Relaxed structures from a DFT study of these cases:
- rutile TiO2 with 1 S for O in 16 formula units; stress-free
- anatase TiO2 with 1 S for O in 16 formula units; stress-free
- α-PbO2-type TiO2 with 1 S for O in 16 formula units; stress-free

They can include metastable forms, forms that only their symmetry keeps from distorting, and reference structures, such as a clean host or a free molecule. Many lattices were held, and may come from another functional. Learned potentials proposed many of the starting structures, and made any amorphous part.

A crystal, started in the rutile structure (Ti16SO31), loosely relaxed in PBEsol with the lattice free:
{"group": "Fmm2", "cell": {"a": 11.81, "b": 12.941, "c": 13.357}, "sites": [["O", "4a", 0, 0, 0.1654], ["O", "4a", 0, 0, 0.3527], ["O", "4a", 0, 0, 0.6469], ["O", "8b", 0.25, 0.25, 0.0972], ["O", "8b", 0.25, 0.25, 0.4046], ["O", "8c", 0, 0.2469, 0.905], ["O", "8c", 0, 0.2494, 0.0978], ["O", "8d", 0.2387, 0, 0.154], ["O", "8d", 0.2487, 0, 0.8492], ["O", "16e", 0.1243, 0.153, 0.253], ["O", "16e", 0.1259, 0.0975, 0.008], ["O", "16e", 0.126, 0.0973, 0.5018], ["O", "16e", 0.1264, 0.1529, 0.7422], ["S", "4a", 0, 0, 0.8552], ["Ti", "4a", 0, 0, 0.0279], ["Ti", "4a", 0, 0, 0.4922], ["Ti", "8b", 0.25, 0.25, 0.238], ["Ti", "8c", 0, 0.2498, 0.7378], ["Ti", "8d", 0.1281, 0, 0.7291], ["Ti", "8d", 0.1296, 0, 0.2572], ["Ti", "8d", 0.2473, 0, 0.9914], ["Ti", "16e", 0.1253, 0.2499, 0.9939]]}

A crystal, started in the rutile structure (Ti16SO31), relaxed in PBEsol with the lattice free:
{"group": "Fmm2", "cell": {"a": 11.81, "b": 12.936, "c": 13.361}, "sites": [["O", "4a", 0, 0, 0.1628], ["O", "4a", 0, 0, 0.3502], ["O", "4a", 0, 0, 0.6441], ["O", "8b", 0.25, 0.25, 0.093], ["O", "8b", 0.25, 0.25, 0.4004], ["O", "8c", 0, 0.246, 0.8998], ["O", "8c", 0, 0.2495, 0.5931], ["O", "8d", 0.2383, 0, 0.1513], ["O", "8d", 0.2487, 0, 0.8464], ["O", "16e", 0.1229, 0.153, 0.2521], ["O", "16e", 0.1257, 0.0972, 0.0056], ["O", "16e", 0.1262, 0.0971, 0.4991], ["O", "16e", 0.1284, 0.1533, 0.7399], ["S", "4a", 0, 0, 0.8521], ["Ti", "4a", 0, 0, 0.0257], ["Ti", "4a", 0, 0, 0.4893], ["Ti", "8b", 0.25, 0.25, 0.2591], ["Ti", "8c", 0, 0.2478, 0.7596], ["Ti", "8d", 0.1283, 0, 0.7259], ["Ti", "8d", 0.1294, 0, 0.2542], ["Ti", "8d", 0.2476, 0, 0.9882], ["Ti", "16e", 0.1253, 0.2499, 0.0053]]}

A crystal, started in the rutile structure (Ti16SO31), relaxed in r2SCAN+rVV10 with the lattice free:
{"group": "Fmm2", "cell": {"a": 11.859, "b": 12.925, "c": 13.314}, "sites": [["O", "4a", 0, 0, 0.1628], ["O", "4a", 0, 0, 0.3503], ["O", "4a", 0, 0, 0.6441], ["O", "8b", 0.25, 0.25, 0.0935], ["O", "8b", 0.25, 0.25, 0.4004], ["O", "8c", 0, 0.2465, 0.8998], ["O", "8c", 0, 0.2497, 0.5936], ["O", "8d", 0.2387, 0, 0.1511], ["O", "8d", 0.249, 0, 0.8464], ["O", "16e", 0.1231, 0.1528, 0.2519], ["O", "16e", 0.1258, 0.0974, 0.006], ["O", "16e", 0.1262, 0.0971, 0.4993], ["O", "16e", 0.1283, 0.1533, 0.7398], ["S", "4a", 0, 0, 0.852], ["Ti", "4a", 0, 0, 0.0254], ["Ti", "4a", 0, 0, 0.4901], ["Ti", "8b", 0.25, 0.25, 0.2578], ["Ti", "8c", 0, 0.2481, 0.7584], ["Ti", "8d", 0.1286, 0, 0.7261], ["Ti", "8d", 0.1291, 0, 0.2545], ["Ti", "8d", 0.2474, 0, 0.9892], ["Ti", "16e", 0.1254, 0.2499, 0.005]]}

A crystal, started in the rutile structure (Ti16SO31), relaxed in LDA with the lattice free:
{"group": "Fmm2", "cell": {"a": 11.729, "b": 12.837, "c": 13.18}, "sites": [["O", "4a", 0, 0, 0.1636], ["O", "4a", 0, 0, 0.3507], ["O", "4a", 0, 0, 0.6441], ["O", "8b", 0.25, 0.25, 0.0945], ["O", "8b", 0.25, 0.25, 0.4006], ["O", "8c", 0, 0.246, 0.9], ["O", "8c", 0, 0.2496, 0.5948], ["O", "8d", 0.2377, 0, 0.1504], ["O", "8d", 0.2475, 0, 0.8465], ["O", "16e", 0.1231, 0.1527, 0.2521], ["O", "16e", 0.1254, 0.0975, 0.0058], ["O", "16e", 0.1262, 0.0973, 0.4996], ["O", "16e", 0.1282, 0.1529, 0.7396], ["S", "4a", 0, 0, 0.8524], ["Ti", "4a", 0, 0, 0.0259], ["Ti", "4a", 0, 0, 0.4913], ["Ti", "8b", 0.25, 0.25, 0.2561], ["Ti", "8c", 0, 0.248, 0.7562], ["Ti", "8d", 0.1291, 0, 0.7262], ["Ti", "8d", 0.1291, 0, 0.2555], ["Ti", "8d", 0.2478, 0, 0.9904], ["Ti", "16e", 0.1253, 0.2496, 0.004]]}

A crystal, started in the columbite structure (31 O, 1 S and 16 Ti atoms), relaxed in PBEsol with the lattice free:
48
Lattice="4.684 5.5991 -0.0106 4.5118 -5.4565 -0.0402 0.0549 -0.0266 -9.7923" pbc="T T T"
O 3.585 -0.623 -9.45
O 3.377 -3.379 -9.37
O 8.194 -0.558 -9.442
O 3.443 2.148 -9.449
Ti 7.019 -1.762 -8.669
Ti 2.353 -1.727 -8.609
Ti 4.733 1.071 -8.602
Ti 4.685 -4.494 -8.53
O 5.755 -0.562 -7.89
O 5.935 2.215 -7.784
O 5.883 -3.363 -7.73
O 1.091 -0.644 -7.706
O 3.676 0.717 -7.093
O 3.386 -2.108 -7.015
O 8.18 0.773 -7.007
O 3.456 3.443 -6.966
Ti 4.757 -1.026 -6.379
Ti 6.933 1.891 -6.153
Ti 4.616 4.607 -6.125
Ti 2.419 1.653 -6.014
O 5.872 -2.058 -5.35
O 0.93 0.734 -5.297
O 5.718 0.739 -5.338
O 5.843 3.459 -5.297
S 3.256 -0.422 -4.721
O 3.235 -3.379 -4.488
O 8.111 -0.506 -4.549
O 3.454 2.274 -4.497
Ti 4.54 -4.477 -3.689
Ti 6.896 -1.651 -3.736
Ti 4.699 1.078 -3.714
Ti 2.077 -2.001 -3.523
O 5.798 -3.339 -2.904
O 5.595 -0.574 -2.915
O 0.969 -0.656 -2.842
O 5.868 2.156 -2.73
O 3.311 -2.052 -2.063
O 3.582 0.747 -2.071
O 8.158 0.794 -2.055
O 3.389 3.499 -2.065
Ti 4.546 -0.893 -1.275
Ti 2.282 1.805 -1.247
Ti 4.608 4.624 -1.226
Ti 6.961 1.853 -1.098
O 5.818 -2.016 -0.457
O 1.071 0.68 -0.371
O 5.677 0.72 -0.441
O 5.915 3.515 -0.403

A crystal, started in the columbite structure (31 O, 1 S and 16 Ti atoms), loosely relaxed in r2SCAN+rVV10 with the lattice free:
48
Lattice="4.6756 5.5974 -0.0134 4.5153 -5.4645 -0.0376 0.0549 -0.0219 -9.8073" pbc="T T T"
O 3.585 -0.618 -9.465
O 8.189 -0.557 -9.456
O 3.441 2.157 -9.467
O 3.381 -3.377 -9.388
Ti 7.013 -1.761 -8.68
Ti 2.352 -1.726 -8.618
Ti 4.722 1.073 -8.621
Ti 4.678 -4.495 -8.54
O 5.757 -0.56 -7.896
O 5.926 2.218 -7.796
O 5.876 -3.359 -7.743
O 1.097 -0.635 -7.713
O 3.667 0.717 -7.11
O 3.392 -2.113 -7.03
O 8.168 0.761 -7.022
O 3.452 3.442 -6.981
Ti 4.762 -1.031 -6.386
Ti 6.924 1.884 -6.167
Ti 4.613 4.605 -6.137
Ti 2.415 1.661 -6.031
O 5.872 -2.066 -5.356
O 0.927 0.739 -5.309
O 5.718 0.732 -5.347
O 5.83 3.45 -5.303
S 3.266 -0.43 -4.726
O 8.109 -0.512 -4.555
O 3.239 -3.382 -4.494
O 3.453 2.274 -4.508
Ti 4.535 -4.48 -3.699
Ti 6.896 -1.659 -3.736
Ti 4.69 1.077 -3.712
Ti 2.077 -1.994 -3.529
O 5.797 -3.344 -2.906
O 5.604 -0.574 -2.912
O 0.976 -0.654 -2.838
O 5.861 2.16 -2.736
O 3.314 -2.063 -2.062
O 3.577 0.741 -2.073
O 8.149 0.78 -2.062
O 3.387 3.492 -2.07
Ti 4.546 -0.901 -1.276
Ti 2.277 1.803 -1.251
Ti 4.606 4.621 -1.226
Ti 6.958 1.845 -1.107
O 5.813 -2.029 -0.454
O 1.071 0.675 -0.371
O 5.677 0.713 -0.44
O 5.903 3.508 -0.4

A crystal, started in the columbite structure (31 O, 1 S and 16 Ti atoms), loosely relaxed in LDA with the lattice free:
48
Lattice="4.632 5.5232 -0.0093 4.4905 -5.4066 -0.0397 0.053 -0.0273 -9.7241" pbc="T T T"
O 3.564 -0.616 -9.38
O 8.135 -0.567 -9.365
O 3.411 2.115 -9.389
O 3.363 -3.342 -9.297
Ti 6.955 -1.775 -8.601
Ti 4.688 1.039 -8.555
Ti 4.647 -4.469 -8.479
Ti 2.337 -1.717 -8.533
O 5.713 -0.566 -7.838
O 5.847 -3.337 -7.684
O 5.886 2.18 -7.733
O 1.082 -0.641 -7.643
O 3.362 -2.093 -6.951
O 3.644 0.699 -7.049
O 8.108 0.737 -6.96
O 3.409 3.381 -6.907
Ti 4.736 -1.007 -6.321
Ti 6.879 1.862 -6.117
Ti 4.567 4.547 -6.072
Ti 2.4 1.643 -5.984
O 5.832 -2.056 -5.312
O 0.914 0.721 -5.267
O 5.664 0.694 -5.315
O 5.78 3.393 -5.254
S 3.213 -0.422 -4.695
O 3.212 -3.348 -4.455
O 8.049 -0.516 -4.509
O 3.426 2.247 -4.466
Ti 4.508 -4.448 -3.669
Ti 6.838 -1.664 -3.698
Ti 4.662 1.052 -3.701
Ti 2.065 -1.988 -3.495
O 5.766 -3.31 -2.891
O 5.546 -0.583 -2.898
O 0.963 -0.649 -2.822
O 5.808 2.11 -2.698
O 3.551 0.725 -2.063
O 3.285 -2.047 -2.04
O 8.092 0.763 -2.04
O 3.348 3.444 -2.041
Ti 4.52 -0.885 -1.262
Ti 2.271 1.785 -1.248
Ti 4.572 4.567 -1.204
Ti 6.913 1.826 -1.092
O 5.777 -2.012 -0.451
O 1.057 0.661 -0.374
O 5.63 0.691 -0.447
O 5.861 3.458 -0.393
